Simulation summary

Al$_{3}$GaP$_{2}$Sb$_{2}$ [P-4m2, No. 115]; DFT (PBEsol); calculated band-gap energy: 0.72 eV
Ag$_{4}$GeSe$_{6}$Si [Cm, No. 8]; DFT (PBEsol); compression modulus: 56 GPa
Ni$_{4}$PdSr [P-6m2, No. 187]; HSE12s (remark: doubtful: the run may have ended in a false, metastable or unconverged electronic or spin state); density of states within about 0.2 eV of the Fermi energy: 0.413 states/eV per atom; DOS spin polarization near E$_{F}$: -51.85 %; highest spin magnetic moment among all atomic sites: 1.571 μB
NaLiIn2O4 [I-4]; DFT (PBEsol); mean electronic dielectric constant ε$_{∞}$: 3.966; directionally averaged long-wavelength refractive index: 1.992; optical birefringence (extraordinary minus ordinary): 0.075